DFT results

Within MACE-MPA-0 (machine-learned potential), Sc4In4Te7Se [R3m] is found to have an isotropic shear modulus μ (Hill approximation) of 17.51 GPa, an E_VRH of 43.42 GPa, an elastic stiffness constant C11 of 52.01 GPa, an elastic stiffness constant C12 of 14.41 GPa, an elastic stiffness constant C13 of 16.19 GPa and an elastic stiffness constant C33 of 52.60 GPa.